{"formula": "aluminum nitride (AlN)", "case": "complex formed by a Li-for-Al substitution and an Y-for-Al substitution, charge -1, spin 1/2, about Cs symmetry, nucleus: N with 4 Al at 1.89 to 1.91 Å, 2.95 Å from the atom with the most spin, mean of 2 alike", "xc": "hybrid DFT (HSE06)", "local p-channel spin population (PAW-sphere projection) [electrons]": 0.022}
{"formula": "tetragonal P42/nmc Hf₀.₅Zr₀.₅O₂ with Al substituting 6.25% of the cation sites and F substituting 3.12% of the anion sites", "case": "unstressed, disorder represented by a single Hf₁₅Zr₁₅Al₂O₆₂F₂ quasirandom cell", "xc": "DFT (r2SCAN)", "remark": "not checked against measurements; the tetragonal cell is distorted, and is tetragonal only on average", "tr(ε∞)/3": 4.70}
{"formula": "WO3", "sg": "P21/c", "case": "interstitial Fe, with the pure elements as reservoirs", "xc": "r²SCAN with HSE06 band edges", "remark": "a lower state may be missing; not checked against measurements", "energy of defect formation with the Fermi level at the gap centre [eV]": -3.58, "energetically most favorable charge state, Fermi level halfway between VBM and CBM [e]": 3}
{"formula": "bare rutile GeO2(110)", "case": "etch step *OH + *OH → *O + H2O(g) (H2O forming from OH and a neighbouring OH; once the site has reacted with 2 HCl), 1.07 nm² cell", "xc": "rev-vdW-DF2//r²SCAN+rVV10", "remark": "not checked against measurements; a better way to the gas may need less; sensitive to the slab's thickness", "desorption energy E_des of the volatile product [eV]": 1.67}
{"formula": "reaction CH₃CH(CH₃)OH* → CH₃CH(CH₃)O* + H* on Ru(0001) precovered with 1.3 hfac per nm²", "case": "1.59 nm² cell, hfac: hexafluoroacetylacetonate", "xc": "r²SCAN+rVV10//rev-vdW-DF2", "remark": "the same calculation in rev-vdW-DF2 missed its lab check on clean surfaces' barriers; the barrier may be too high, as the path starts above the reactants' lowest state; the clean surface's cell may differ in width", "transition-state destabilisation relative to the clean surface, both energies referenced to the gas (positive = less stable) [eV]": -0.12}
{"formula": "Q³ α-cristobalite SiO₂(101) surface (4.9 SiOH nm⁻²)", "case": "band of the Si-O stretch of O bonded to B and Si (mixed with the bend of OH bonded to Si; bend of OH bonded to B; the higher in wavenumber of 2 such; one mode per cell) at the reacting site after the step B-O-H* + Hf(NMe2)4 → B-O-Hf(NMe2)3* + HNMe2 (earlier: BCl3 binds at O-H and loses Cl as HCl, then H2O replaces the grafted group's Cl with OH, releasing HCl (twice)), simulation cell of 1.6 nm²", "xc": "rev-vdW-DF2", "remark": "such values missed their lab check in r2SCAN+rVV10; the product may have lower forms", "harmonic vibrational frequency [cm-1]": 1071}
{"formula": "MgAl2O4 spinel", "sg": "Fd-3m", "case": "interstitial Ti", "xc": "DFT (r2SCAN)", "remark": "the spin is unsure; a lower state may be missing", "unpaired electron count at charge +4": 0.0, "unpaired electron count at charge +3": 1, "unpaired electron count at charge +2": 2, "unpaired electron count at charge +1": 3, "unpaired electron count at charge 0": 2, "Ti site-projected magnetic moment inside the PAW augmentation sphere, defect charge +3 [Bohr magnetons]": 0.88}
{"formula": "interstitial H near the amorphous SiO₂/β-Ga₂O₃(2̄01) interface", "case": "site in a-SiO₂ at 1.6 Å from interface no. 2, bound to 1 O in the +1 state and to 1 Ga in the -1 state", "xc": "HISS", "remark": "one site in one model; shallow levels aren't counted; its depth differs with its charge", "ground-state charge q at the p-type limit (EF = VBM) of β-Ga₂O₃ [e]": 1, "stable defect charge with Fermi energy at the conduction band bottom of β-Ga₂O₃ [e]": -1}
{"formula": "substitutional chlorine impurity (Cl_O) in an amorphous oxide of In and Ga in the atomic ratio 2:1", "case": "4-fold O site, pre-defect distances 1.87/1.89 Å to Ga and 2.41/2.47 Å to In", "xc": "hybrid DFT (HSE06)", "remark": "a learned potential made the glass; not checked against measurements; one site in one model; includes a lasting rearrangement of the glass", "Fermi level, counted upwards from the conduction band minimum, at which the ion takes two electrons and parts into a neutral O vacancy and a distant ion (charge +1) [eV]": 0.82}
{"formula": "Ti diffusion along the Σ11 (113)[1-10] symmetric tilt grain boundary in fcc Ir", "xc": "DFT (r2SCAN)", "remark": "this method missed its lab check", "Ea along [11̄0], with any defect formation energy included [eV]": 2.67, "Ea along [332̄], with any defect formation energy included [eV]": 3.78, "minimum activation energy over directions, referenced to bulk diffusion [eV]": -1.76, "Ea,gb(min) − Ea,bulk + ΔE_seg [eV]": -1.75}
{"formula": "monoclinic P21/c Hf₀.₅Zr₀.₅O₂ (001) sandwiched between O-terminated IrO₂(100) electrodes under short-circuit conditions", "case": "8 cation planes thick, ordered alloy, clamped to the polar phase's lattice, twofold axis a along the polar phase's long axis, rutile IrO2 strained to fit the film, abrupt single-domain model", "xc": "TASK on r²SCAN+rVV10 geometries", "remark": "not checked against measurements", "magnitude of the normal component of the electric field within the film [MV/cm]": 1.4}
{"formula": "SiH₃–H bond-breaking step SiH₄* → SiH₃* + H* on Si-terminated NbSi₂(101̄2) with 7.8 CH₃O nm⁻² preadsorbed", "case": "A = 1.53 nm²", "xc": "r²SCAN+rVV10//rev-vdW-DF2", "remark": "not checked against measurements; the surface itself rearranges; an adsorbed state may be short-lived; it may split as it lands; the layer rearranges into a higher form than its reference, and a lower one may exist", "energy of reaction with all species adsorbed separately [eV]": 0.02}
{"formula": "H interstitial in amorphous In-W-Zn-O (In:W:Zn = 3:1:2)", "case": "EF = E_CBM, μ = ½E(H₂)", "xc": "DD-PBE0", "remark": "a learned potential made the glass; the activation energy is too high, to judge by measurements on In-Ga-Zn oxides", "sample-to-sample standard deviation of the sum of the lowest formation energy and the long-range migration barrier, charge state +1 [eV]": 0.05}
{"formula": "anatase TiO2", "sg": "I41/amd", "case": "Al on Ti's site, net spin 2 μB at charge +1 and 1 μB at charge 0", "xc": "DFT (r2SCAN)", "remark": "the same atoms are lower as another defect; one charge would lose its carrier to a band; the host itself traps this carrier about as well; this method missed its lab check", "(+/0) thermodynamic transition level above the valence band edge [eV]": -0.02, "(+/0) thermodynamic transition level below the conduction band edge [eV]": 2.54}
{"formula": "gaseous HfCpBr", "case": "name: bromo(cyclopentadienyl)hafnium", "xc": "binary-encounter-Bethe (BEB) theory on G0W0 levels//ωB97X-D3(BJ)", "remark": "not checked against measurements; a ground state's spin is unsure; spin-contaminated", "Maxwellian-averaged ionization rate coefficient at an electron temperature of 2 eV [m³/s]": 2.2e-15, "Maxwellian-averaged ionization rate coefficient at an electron temperature of 3 eV [m³/s]": 1.1e-14, "Maxwellian-averaged ionization rate coefficient at an electron temperature of 5 eV [m³/s]": 4.9e-14, "Maxwellian-averaged ionization rate coefficient at an electron temperature of 10 eV [m³/s]": 1.9e-13}
{"formula": "SiO₂ on strained Si₀.₇₅Ge₀.₂₅(110) lattice-matched in plane to Si", "case": "Si dangling bond (backed by two Si and one Ge) with added F (charge 0; 0.3 Å into the Si0.75Ge0.25 from the interface; nearest its centre are F at 0.8 Å, Si at 0.8 Å and Si at 2.6 Å) in a stack", "xc": "PBEsol on HSE06 geometries", "remark": "atoms' shifts narrowly missed their lab check; one small model of the interface", "initial-state Si 2p binding energy shift due to the defect, for a single atom 3.9 Å from the defect centre [eV]": -0.02, "initial-state Si 2p binding energy shift due to the defect, for a single atom 4.4 Å from the defect centre [eV]": 0.03}
{"formula": "tantalum carbide (TaC)", "sg": "#225", "case": "suspended (100)-oriented film, 0.45 nm in thickness,, 2-layer slab", "xc": "RPBE on rescaled r²SCAN geometries", "remark": "this method missed its lab check on elements' work functions", "electron work function [eV]": 3.09}
{"formula": "germanium (Ge)", "case": "vanadium interstitial defect, at the measured lattice, charge +2, spin 3/2, about Td symmetry, nucleus: Ge with 4 Ge at 2.45 to 2.52 Å and 1 V at 2.86 Å, 2.86 Å from the atom with the most spin, mean of 6 alike", "xc": "r²SCAN on HSE06 geometries", "remark": "the isotropic part lacks core polarization", "⁷³Ge isotropic HF parameter a [MHz]": -0.81, "anisotropic ⁷³Ge hyperfine coupling constant b (A∥ = a + 2b) [MHz]": -1.23}
{"formula": "C2H2 adsorbed on Ru/Si-terminated CsCl-type RuSi(110) precovered with 9.3 SiCl per nm²", "case": "A = 0.97 nm²", "xc": "rev-vdW-DF2", "remark": "the surface itself rearranges; the layer rearranges into a lower form than its reference; the layer has a lower arrangement that the search missed", "net charge of the adsorbed species by Bader analysis [e]": -1.57, "ΔΦ_ads [eV]": 0.36, "maximum harmonic vibrational wavenumber of the adsorbate [cm-1]": 3038}
{"formula": "ruthenium aluminide (RuAl)", "sg": "#221", "case": "K-for-Ru substitution, chemical potentials bounded by the elemental phases or spontaneous vacancy formation, competing compounds not considered", "xc": "optB86b-vdW on r²SCAN geometries", "remark": "not checked against measurements; may not be converged with the cell's size", "K impurity formation energy in the Ru-rich limit, referenced to bulk K [eV]": 5.19, "K impurity formation energy in the Al-rich limit, referenced to bulk K [eV]": 3.93}
{"formula": "low-density amorphous InGaZnO₄ (5.53 g/cm³)", "case": "O atom (neighbours Ga at 1.81 Å (which has 4 O), Ga at 1.83 Å (4 O), In at 2.18 Å (6 O)), quenched structure 5, no defects, broadening of 1 eV, energy axis shifted so the ZnO peak matches experiment", "xc": "r²SCAN with half a core hole", "remark": "such values missed their lab check; a learned potential made the glass", "rising-edge energy at 0.25 Mb in the O K-edge absorption spectrum [eV]": 532.38, "center of gravity of the O K-edge absorption from 528 to 548 eV [eV]": 539.21, "oxygen K-edge absorption peak energy (1st of 3 peaks) [eV]": 534.3, "absorption peak position E_peak at the O K edge (peak 2 of 3) [eV]": 537.4, "position of the 3rd of 3 oxygen K-edge X-ray absorption peaks [eV]": 544.9}
{"formula": "silicon-rich hydrogenated amorphous silicon nitride (SiN:H) with 13% H (modelled as Si52N56H16)", "case": "reaction Si-H + H2 → Si-H + H2 of one molecule with one Si-H bond, at one 1.5 Å bond picked for a low transition state, with the attacked Si bonded to 1 H, 1 N and 2 Si, and the leaving H to 1 Si", "xc": "r²SCAN on r²SCAN+rVV10 geometries", "remark": "the same calculation in r2SCAN+rVV10 missed its lab check on reaction energies; the glass is a bond-switching model; an exchange, so it measures only a rearrangement of the glass; the search may have missed a lower form", "overall reaction energy from the separated molecule and glass to the reacted glass and gaseous by-product (negative if exothermic) [eV]": 0.00}
{"formula": "beta-Si₃N₄ (0001) (clean surface)", "case": "C atom (bonded to 2 H and C, and to Si of the surface) of intact adsorbed C2H4, adsorbate coverage of 0.67 per nm²", "xc": "PBEsol ΔSCF on r²SCAN+rVV10 geometries", "remark": "not checked against measurements; the surface is metastable, as it has a lower form", "C 1s binding energy shift relative to C bonded to 2 H and C in gas-phase C₂H₄ [eV]": -1.43}
{"formula": "gaseous SnI3", "case": "name: tin triiodide", "xc": "binary-encounter-Bethe (BEB) theory on G0W0 levels//ωB97X-D3(BJ)", "remark": "not checked against measurements", "electron energy E_max at peak ionization cross section [eV]": 51}
{"formula": "tantalum disilicide (TaSi₂)", "sg": "#180", "case": "freestanding nanowire (growth direction [21̄1̄0], diameter 1.18 nm), Ta₁₂Si₂₄ per period, 36 atoms in total", "xc": "RPBE on rescaled r²SCAN geometries", "remark": "partly reconstructed from the ideal cut", "max. site magnetic moment [Bohr magnetons]": 0.16, "algebraically smallest magnetic moment on any atom (largest moment defined as positive) [Bohr magnetons]": -0.01, "summed site magnetic moments Σm_i per 36-atom cell [Bohr magnetons]": 0.35}
{"formula": "vanadium adatom on nickel (111)", "xc": "r²SCAN+rVV10", "remark": "this method missed its lab check on barriers; functionals disagree on its spin", "Ed (hopping, easiest direction) [eV]": 0.075}
{"formula": "amorphous La2O3", "case": "reaction La-O + NH3 → La-NH2 + H-O of one molecule with one La-O bond, at one 2.46 Å bond picked as typical, with the attacked La bonded to 7 O, and the leaving O to 4 La at angles of 104°, 106° and 135° to the bond", "xc": "rev-vdW-DF2 on r²SCAN+rVV10 geometries", "remark": "barely checked against measurements; a learned potential made the glass; other bonds change too; probably about 0.2 eV too low, to judge by coupled cluster on molecules; the search is unsure in glasses with a metal; includes the molecule's move from another atom, where it may react more easily; the attacked bond doesn't fully break", "activation energy relative to the molecule's lowest-energy state next to the bond [eV]": 1.16}
{"formula": "SiMe3(NMe2) adsorbed on chlorinated α-Al2O3(0001), with 5.1 terminal Cl and 5.1 bridging OH per nm²", "case": "coverage 0.73 × 10¹⁴ cm⁻², molecular state", "xc": "RPBE-D3//r²SCAN+rVV10", "remark": "not checked against measurements", "energy of adsorption, negative when adsorption is favorable [eV]": -0.34}
{"formula": "h-boron nitride", "sg": "#194", "case": "complex formed by a Mg-for-B substitution and a Si-for-B substitution, in the +1 charge state with spin 1/2, roughly C1 point symmetry, at the measured lattice", "xc": "DD-PBE0 on HSE06 geometries", "combined contribution of all boron atoms to the net spin magnetisation [electrons]": 0.02, "combined contribution of all magnesium atoms to the net spin magnetisation [electrons]": 0.00, "combined contribution of all nitrogen atoms to the net spin magnetisation [electrons]": 0.97, "combined contribution of all silicon atoms to the net spin magnetisation [electrons]": 0.01}
{"formula": "reaction CH4* → CH3* + H* on Si-terminated MnP-type RhSi(011) (axes b < a < c) precovered with 8.8 CH3 per nm²", "case": "A = 1.58 nm²", "xc": "optB88-vdW//rev-vdW-DF2", "remark": "the same calculation in rev-vdW-DF2 missed its lab check on clean surfaces' barriers; the layer has a lower arrangement that the search missed; the barrier may be too high, as the path starts above the reactants' lowest state; counts from the reactant's rearranged layer; the top may be too high, as its layer is in a higher form than the reactant's; the search may have missed a lower arrangement of the layer; the barrier may be too low, as DFT didn't follow the whole path", "apparent activation barrier, referenced to the gas-phase reactant [eV]": 1.89, "transition-state destabilisation relative to the clean surface, both energies referenced to the gas (positive = less stable) [eV]": 0.82}
{"formula": "a free-standing (001) film of 6 cation layers cut from monoclinic (P21/c) Hf0.5Zr0.5O2", "case": "Hf and Zr in alternate planes, 2×1 cell, bare, doped with 2 N for O and 1 O vacancy per 53 Å² cell, dopants in the outermost cation layer at the face with the lower vacuum level before doping", "xc": "r²SCAN on r²SCAN+rVV10 geometries", "remark": "not checked against measurements", "dissolution energy of N from NH₃ with formation of H₂O [eV per N]": 2.590, "doping-induced change in the work function difference between faces (initially higher vacuum-level face minus initially lower) [eV]": 0.59}
{"formula": "Al₃Ni", "sg": "#62", "case": "complex formed by a C interstitial defect and a vacancy on the Ni sublattice", "xc": "DFT (r2SCAN)", "remark": "not checked against measurements; a host atom left its site as it relaxed", "relative formation energy of C (most stable site = 0) under extreme Al-rich conditions, at which a native defect forms at no energy cost [eV]": 0.00, "relative formation energy of C (most stable site = 0) under extreme Ni-rich conditions, at which a native defect forms at no energy cost [eV]": 1.45, "formation energy relative to the most stable C site, at the midpoint of the chemical potential range [eV]": 0.47}